Simulation summary

Pb2Pt3TeS in No. 160, +1.5% (0001) biaxial strain, out-of-plane dimension fixed; DFT (PBE); E_strain 2.508 meV per atom; half-trace of the in-plane stress tensor (compression negative) 1.186 GPa